{"compound": "B4C", "space_group": "Cm", "system": "interstitial Co", "method": "DD-RSH-CAM", "remark": "a lower state may be missing; this method missed its lab check", "highest stable charge [e]": 2, "lowest stable charge [e]": -1}
{"compound": "the reaction CH3CH2I* → C2H5* + I* on Ir(111)", "method": "r2SCAN+rVV10//rev-vdW-DF2", "remark": "the same calculation in rev-vdW-DF2 missed its lab check; further bonds break past the saddle", "activation barrier from the adsorbed reactant [eV]": 0.22, "energy of the transition state relative to the gas-phase reactant [eV]": -1.19}
{"compound": "dissociative ionization of gaseous GaBr3(CO) into GaBr2(CO) + Br⁺ + 2 e⁻ by electron impact", "method": "r2SCAN-D4//ωB97X-D3(BJ)", "remark": "not checked against measurements", "thermochemical threshold energy at 0 K [eV]": 15.43}
{"compound": "Cu2O(100) with 5.6 bridging OH/nm² (model of native copper oxide)", "system": "reaction O-[C6H11]* + Hf(NMe2)4 → O-Hf(NMe2)3* + [C6H11]NMe2 (Hf(NMe2)4 = tetrakis(dimethylamido)hafnium) at a full inhibitor layer of 3-hexyne (bound by hexyne + H* → C6H11*; 2.8 per nm²), less one molecule per cell,, cell footprint 1.43 nm², gas pressure set to 10 Pa", "method": "transition-state theory on optB88-vdW//r2SCAN+rVV10", "remark": "not checked against measurements; an unconfirmed saddle; other bonds change too; the separated products may be too high; with estimated vibrations", "log10 of the net rate per site in s⁻¹, ignoring competing reactions (150 °C)": -15.1, "log10 of the net rate per site in s⁻¹, ignoring competing reactions (250 °C)": -13.5, "log10 of the net rate per site in s⁻¹, ignoring competing reactions (350 °C)": -12.3}
{"compound": "Gd_Hf–V_O pair at the 180° domain wall lying in the (010) plane of the polar o-phase (Pca2₁) of Hf0.5Zr0.5O2", "system": "wall retaining the tetragonal pattern and polar-layer alignment, layer-by-layer cation order along [001], q = +1, defect at reduced coordinates (0, 0, 0) and (0.25, -0.25, 0.25) of the nonpolar parent structure, 3-fold oxygen site, 53 Å² of wall per defect", "method": "LDA on r2SCAN+rVV10 geometries", "remark": "not checked against measurements; the wall slides freely from some places; the wall is held partway through a step, so it depends on the defects' spacing; uncorrected for its images' field, which can attract the wall", "binding energy to the wall (positive if they attract) [eV]": 0.624}
{"compound": "reactant complex of the gas-phase insertion TiCpCl3 + SiCl2 → Ti(SiCl3)CpCl2", "system": "total electron spin 0", "method": "PBE0-D3(BJ)//ωB97X-D3(BJ)", "remark": "not checked against measurements", "enthalpy at 298 K relative to the separated reactants [kJ/mol]": -35.6}
{"compound": "amorphous InGaZnO4", "system": "In atom (bonded to 6 O; to 5 O without the defect; 3.95 Å from the defect) at interstitial H (charge -1; as H on metal; nearest metals Ga at 1.6 Å, In at 2.1 Å, In at 2.7 Å, Zn at 3.3 Å and In at 3.4 Å)", "method": "LAK on r2SCAN geometries", "remark": "such values missed their lab check, which had only other elements; a learned potential made the glass; usually not the lowest form at this charge", "quadrupole coupling C_Q of ¹¹⁵In [MHz]": -283}
{"compound": "AsH3-adsorbed hydroxylated m-HfO2 (-111) surface, 2.3 bridging and 2.3 terminal OH groups/nm²", "system": "molecularly adsorbed at 0.76 per nm²", "method": "r2SCAN+rVV10", "shortest bond from adsorbate As to surface Hf [Å]": 2.99, "largest change in As-H bond length on adsorption [Å]": -0.015}
{"compound": "gaseous NbH4", "system": "name: niobium tetrahydride", "method": "ωB97X-D3(BJ)", "Nb-H distance (center to ligand) [Å]": 1.760, "smallest H-Nb-H angle [degrees]": 105, "largest H-Nb-H angle [degrees]": 112}
{"compound": "amorphous InGaZnO_x (In/Ga/Zn molar ratio 4/1/1)", "system": "O atom (bonded to 3 In; 3.66 Å from the defect) at an O vacancy (charge +2; the missing O was bonded to 4 In; nearest metals In at 2.2 Å, In at 2.2 Å, In at 2.7 Å, In at 3.4 Å and In at 3.7 Å)", "method": "DFT (r2SCAN)", "remark": "not checked against measurements; a learned potential made the glass; includes a lasting rearrangement of the glass; without the cell's charged background, about 0.2 eV higher per unit of positive charge; with the core hole its sign may differ", "initial-state O 1s binding-energy shift (relative to its element's mean in the defect-free film) [eV]": -0.50, "initial-state O 1s binding-energy shift (relative to the same atom without the defect) [eV]": -0.06}
{"compound": "gaseous TeO2(OH)", "system": "name: hydroxodioxotellurium", "method": "CCSD(T)//ωB97X-D3(BJ)", "remark": "not checked against measurements", "vertical ionization energy [eV]": 10.77, "adiabatic ionization energy (the cation is rearranged) [eV]": 9.29, "vertical electron affinity [eV]": 3.76, "adiabatic electron affinity [eV]": 4.13, "anion vertical detachment energy [eV]": 4.28}
{"compound": "a-InGaO (In:Ga = 3:1)", "system": "O atom (bonded to 1 In and 2 Ga; 3.44 Å from the defect) at an O vacancy holding one H (charge +1; as H on metal; the missing O was bonded to 1 In and 2 Ga; nearest metals Ga at 1.8 Å, Ga at 2.2 Å, In at 2.3 Å, In at 3.2 Å and Ga at 3.2 Å)", "method": "DFT (r2SCAN)", "remark": "not checked against measurements; a learned potential made the glass; without the cell's charged background, about 0.2 eV higher per unit of positive charge; with the core hole its sign may differ", "initial-state O 1s binding-energy shift (relative to its element's mean in the defect-free film) [eV]": -0.31, "initial-state O 1s binding-energy shift (relative to the same atom without the defect) [eV]": -0.01}
{"compound": "rutile TiO2/ZrO2 (100) superlattice", "system": "2 and 1 cation planes in turn, stress-free, space group Pnn2, the ideal rutile cell's axes, single domain at 0 K and fixed strain", "method": "DFT (LDA)", "remark": "the same calculation in r2SCAN+rVV10 missed its lab check; the rutile cell can't hold a distortion that may lower it; the cell is polar, so this may be a frozen ferroelectric's response; undoped rutile TiO2 comes out much too soft", "permittivity between fields of ±1 MV/cm (normal to the layers)": 58.5, "polarization induced by 1 MV/cm (normal to the layers) [μC/cm²]": 5.09, "energy density stored at 1 MV/cm (normal to the layers) [J/cm³]": 2.54}
{"compound": "O-deficient monoclinic HfO2 (P21/c) with 3.12% of O sites vacant and uncompensated", "system": "epitaxially constrained to the polar phase's +2% biaxially strained (111) plane, in its own most stable orientation, Hf32O62 cell", "method": "r2SCAN+rVV10", "remark": "not checked against measurements", "calculated band gap (counting any defect levels) [eV]": 1.46}
{"compound": "amorphous InGaZnO_x (In/Ga/Zn molar ratio 1/1/4)", "system": "O atom (bonded to 2 In and 2 Zn; 2.72 Å from the defect) at an O vacancy holding two H (charge +2; as one H on metal and a hydroxyl; the missing O was bonded to 1 In and 3 Zn; nearest metals Zn at 1.9 Å, Zn at 2.0 Å, Zn at 2.4 Å, In at 2.6 Å and Ga at 3.1 Å)", "method": "DFT (r2SCAN)", "remark": "such values missed their lab check; a learned potential made the glass", "quadrupole coupling C_Q of ¹⁷O [MHz]": 2.16, "field-gradient asymmetry η": 0.53}
{"compound": "a-InGaO (In:Ga = 1:5)", "system": "In atom (with a share of the trapped electrons; neighbours O at 2.15, 2.21, 2.21 and 2.56 Å; nearest metal Ga at 2.59 Å; 3.85 Å from the defect) at an O vacancy holding one H (charge -1; as H on metal; the missing O was bonded to 3 Ga; nearest metals Ga at 1.8 Å, Ga at 1.9 Å, Ga at 2.2 Å, Ga at 3.3 Å and Ga at 3.9 Å)", "method": "HSE06 ΔSCF on r2SCAN geometries", "remark": "not checked against measurements; a learned potential made the glass; metals trap two of the electrons, and in HSE06 such forms are almost never as stable as charge +1; without the cell's charged background, about 0.2 eV higher per unit of positive charge", "core-level In 3d binding-energy shift (relative to its element's mean in the defect-free film) [eV]": -0.50}